Q: What does r²SCAN+rVV10 give for polar orthorhombic (Pca21) HfO2 with Sn on 18.8% of the cation sites (zero stress, single Hf26Sn6O64 SQS cell, homogeneous polarization switching with polar and spacer layers interchanged)?
A: The mean displacement of the anion sublattice relative to the cation sublattice is 0.508 Å and the effective charge per anion over the polarization reversal path is -1.90 e.

Q: What does r²SCAN+rVV10 give for (Mg, Hf)-codoped w-Al0.67Sc0.33N with Mg on 8.33% and Hf on 8.33% of cation sites (zero stress, single Al24Sc16Hf4Mg4N48 SQS, homogeneous polarization switching via the nonpolar h-BN-like phase)?
A: The mean displacement of the anion sublattice relative to the cation sublattice is 0.839 Å and the effective charge per anion over the polarization reversal path is -3.10 e.

Q: What does r²SCAN+rVV10 give for Nb- and N-doped o-ZrO2 (Pca2₁), Nb on 3.12% of cation sites and N on 1.56% of anion sites (zero stress, single Zr31NbO63N SQS cell, homogeneous polarization switching with polar and spacer layers interchanged)?
A: The mean displacement of the anion sublattice relative to the cation sublattice is 0.576 Å and the effective charge per anion over the polarization reversal path is -1.99 e.

Task: estimate the r²SCAN+rVV10 result for polar orthorhombic (Pca21) ZrO2 with Gd on 12.5% of the cation sites and Nb on 12.5% of the cation sites (zero stress, single Zr24Gd4Nb4O64 SQS cell, homogeneous polarization switching with polar and spacer layers interchanged).
Answer: mean displacement of the anion sublattice relative to the cation sublattice 0.560 Å and effective charge per anion over the polarization reversal path -1.98 e

Q: What does r²SCAN+rVV10 give for magnesium-doped Hf0.5Zr0.5O2 in the polar Pca2_1 phase, Mg on 3.12% of cation sites with compensating V_O on 1.56% of O sites (0% biaxially strained (001) film, disorder represented by a single Zr16Hf15MgO63 SQS, concerted polarization flip, polar and spacer layers exchanging roles)?
A: The mean displacement of the anion sublattice relative to the cation sublattice is 0.547 Å and the effective charge per anion over the polarization reversal path is -1.96 e.

Task: estimate the r²SCAN+rVV10 result for magnesium-doped Hf0.5Zr0.5O2 in the polar Pca2_1 phase, Mg on 3.12% of cation sites with compensating V_O on 1.56% of O sites (unstressed, one Zr16Hf15MgO63 SQS, uniform polarization inversion, polar → tetragonal → reversed polar).
Answer: mean displacement of the anion sublattice relative to the cation sublattice 0.538 Å and effective charge per anion over the polarization reversal path -1.96 e

Task: estimate the r²SCAN+rVV10 result for polar orthorhombic (Pca21) Hf0.5Zr0.5O2 with Ti on 6.25% of the cation sites ((001)-oriented film at +2% epitaxial strain, biaxial, one Hf15Zr15Ti2O64 special quasirandom structure, uniform switching through the Pbcm phase, oxygen ions passing through the cation planes).
Answer: mean displacement of the anion sublattice relative to the cation sublattice 0.765 Å and effective charge per anion over the polarization reversal path -2.08 e

Task: estimate the r²SCAN+rVV10 result for nickel-doped Hf0.5Zr0.5O2 in the polar Pca2_1 phase, Ni on 9.38% of cation sites with compensating V_O on 4.69% of O sites (unstressed, one Zr15Hf14Ni3O61 SQS, uniform polarization inversion, polar → tetragonal → reversed polar).
Answer: mean displacement of the anion sublattice relative to the cation sublattice 0.472 Å and effective charge per anion over the polarization reversal path -1.97 e

Q: What does r²SCAN+rVV10 give for Gd–Ce co-doped polar o-phase Hf0.5Zr0.5O2 (Pca2_1) with Gd on 6.25% and Ce on 3.12% of cation sites, compensated by vacancies on 1.56% of O sites (unstressed, one Zr15Hf14Gd2CeO63 SQS, uniform polarization inversion, SA-type oxygen displacement across the cation planes, Pbcm structure on the path)?
A: The mean displacement of the anion sublattice relative to the cation sublattice is 0.721 Å and the effective charge per anion over the polarization reversal path is -2.04 e.

Q: What does r²SCAN+rVV10 give for gadolinium-doped Hf0.5Zr0.5O2 in the polar Pca2_1 phase, Gd on 6.25% of cation sites with compensating V_O on 1.56% of O sites (0% biaxially strained (111) film, disorder represented by a single Hf15Zr15Gd2O63 SQS, concerted polarization flip, polar and spacer layers exchanging roles)?
A: The mean displacement of the anion sublattice relative to the cation sublattice is 0.533 Å and the effective charge per anion over the polarization reversal path is -1.96 e.

Task: estimate the r²SCAN+rVV10 result for wurtzite-type AlN with lutetium substituted on 16.7% of the cation sites ((0001) thin film, in-plane biaxial strain -3%, one Al40Lu8N48 quasirandom supercell, homogeneous ferroelectric switching along the path through the planar h-BN-like configuration).
Answer: mean displacement of the anion sublattice relative to the cation sublattice 1.285 Å and effective charge per anion over the polarization reversal path -2.90 e

Q: What does r²SCAN+rVV10 give for polar orthorhombic (Pca21) ZrO2 with Ta on 12.5% of the cation sites and N on 6.25% of the anion sites (stress-free, one quasi-random Zr28Ta4O60N4 cell, uniform polarization reversal with the polar and spacer layers swapping roles)?
A: The mean displacement of the anion sublattice relative to the cation sublattice is 0.570 Å and the effective charge per anion over the polarization reversal path is -2.04 e.

Task: estimate the r²SCAN+rVV10 result for (Mg, Hf)-codoped w-GaN with Mg on 4.17% and Hf on 4.17% of cation sites (zero stress, single Ga44Mg2Hf2N48 SQS, homogeneous polarization switching via the nonpolar h-BN-like phase).
Answer: mean displacement of the anion sublattice relative to the cation sublattice 1.266 Å and effective charge per anion over the polarization reversal path -2.98 e

Task: estimate the r²SCAN+rVV10 result for lanthanum-doped Hf0.5Zr0.5O2 in the polar Pca2_1 phase, La on 6.25% of cation sites with compensating V_O on 1.56% of O sites ((001)-oriented film at -3% epitaxial strain, biaxial, one Hf15Zr15La2O63 special quasirandom structure, uniform switching through the Pbcm phase, oxygen ions passing through the cation planes).
Answer: mean displacement of the anion sublattice relative to the cation sublattice 0.667 Å and effective charge per anion over the polarization reversal path -1.95 e

Q: What does r²SCAN+rVV10 give for polar orthorhombic (Pca21) HfO2 with Si on 3.12% of the cation sites and uncompensated vacancies on 3.12% of the O sites (stress-free, one quasi-random Hf31SiO62 cell, uniform polarization reversal with oxygen crossing the cation planes, through Pbcm)?
A: The mean displacement of the anion sublattice relative to the cation sublattice is 0.726 Å and the effective charge per anion over the polarization reversal path is -2.10 e.

Q: What does r²SCAN+rVV10 give for iron-doped HfO2 in the polar Pca2_1 phase, Fe on 18.8% of cation sites with compensating V_O on 4.69% of O sites (unstressed, one Hf26Fe6O61 SQS, uniform polarization inversion, SA-type oxygen displacement across the cation planes, Pbcm structure on the path) (remark: an electronic state is unsure)?
A: The mean displacement of the anion sublattice relative to the cation sublattice is 0.785 Å and the effective charge per anion over the polarization reversal path is -2.03 e.

Q: What does r²SCAN+rVV10 give for polar orthorhombic (Pca21) Hf0.5Zr0.5O2 with Ge on 6.25% of the cation sites ((001) thin film, in-plane biaxial strain 0%, one Hf15Zr15Ge2O64 quasirandom supercell, homogeneous ferroelectric switching with the path passing through the tetragonal polymorph) (remark: the tetragonal structure is distorted)?
A: The mean displacement of the anion sublattice relative to the cation sublattice is 0.484 Å and the effective charge per anion over the polarization reversal path is -1.93 e.

Task: estimate the r²SCAN+rVV10 result for aluminum-doped Hf0.5Zr0.5O2 in the polar Pca2_1 phase, Al on 6.25% of cation sites with compensating V_O on 1.56% of O sites ((001)-oriented film at -2% epitaxial strain, biaxial, one Hf15Zr15Al2O63 special quasirandom structure, uniform switching through the Pbcm phase, oxygen ions passing through the cation planes).
Answer: mean displacement of the anion sublattice relative to the cation sublattice 0.737 Å and effective charge per anion over the polarization reversal path -1.97 e

Task: estimate the r²SCAN+rVV10 result for wurtzite-type AlN with lutetium substituted on 50% of the cation sites (zero stress, single Al24Lu24N48 SQS, homogeneous polarization switching via the nonpolar h-BN-like phase).
Answer: mean displacement of the anion sublattice relative to the cation sublattice 0.953 Å and effective charge per anion over the polarization reversal path -3.08 e

Task: estimate the r²SCAN+rVV10 result for cobalt-doped HfO2 in the polar Pca2_1 phase, Co on 3.12% of cation sites with compensating V_O on 1.56% of O sites (unstressed, one Hf31CoO63 SQS, uniform polarization inversion, polar → tetragonal → reversed polar).
Answer: mean displacement of the anion sublattice relative to the cation sublattice 0.542 Å and effective charge per anion over the polarization reversal path -1.94 e

Q: What does r²SCAN+rVV10 give for polar orthorhombic (Pca21) HfO2 with Ce on 12.5% of the cation sites (zero stress, single Hf28Ce4O64 SQS cell, homogeneous polarization switching with polar and spacer layers interchanged)?
A: The mean displacement of the anion sublattice relative to the cation sublattice is 0.540 Å and the effective charge per anion over the polarization reversal path is -1.93 e.

Q: What does r²SCAN+rVV10 give for polar orthorhombic (Pca21) HfO2 with Ti on 9.38% of the cation sites (unstressed, one Hf29Ti3O64 SQS, uniform polarization inversion, polar → tetragonal → reversed polar) (remark: the tetragonal structure is distorted)?
A: The mean displacement of the anion sublattice relative to the cation sublattice is 0.558 Å and the effective charge per anion over the polarization reversal path is -1.95 e.

Q: What does r²SCAN+rVV10 give for wurtzite AlN with substitutional Be (2.08% of cations) and substitutional O (2.08% of anions) (zero stress, single Al47BeN47O SQS, homogeneous polarization switching via the nonpolar h-BN-like phase)?
A: The mean displacement of the anion sublattice relative to the cation sublattice is 1.180 Å and the effective charge per anion over the polarization reversal path is -2.94 e.

Task: estimate the r²SCAN+rVV10 result for wurtzite AlN with Lu on 33.3% of the cation sites ((0001) film at +2% biaxial strain, one quasi-random Al32Lu16N48 cell, uniform polarization reversal through the layered hexagonal structure).
Answer: mean displacement of the anion sublattice relative to the cation sublattice 0.968 Å and effective charge per anion over the polarization reversal path -3.07 e